Simulation summary

wurtzite AlN (space group P63mc), B on Al's site next to Sc on Al's site, charge 0, atom: B with 4 N at 1.62 to 1.72 Å, part of the defect by HSE06 ΔSCF on r2SCAN geometries (remark: such values missed their lab check, which had only other elements) → B 1s binding energy minus that of boron substituting for aluminum in charge state 0 -0.08 eV
hexagonal boron nitride, Vac_{N}-Si_{B} associate, at the measured lattice, charge +2, atom: B with 2 N at 1.39 to 1.40 Å, 1.5 Å from the defect by r2SCAN ΔSCF (remark: such values missed their lab check, which had only other elements) → EB(B 1s) − EB(B 1s, perfect crystal) 2.50 eV, B 1s BE shift due to initial-state effects, relative to the perfect lattice 3.39 eV, core-hole screening component of the boron 1s XPS chemical shift vs. the defect-free crystal -0.89 eV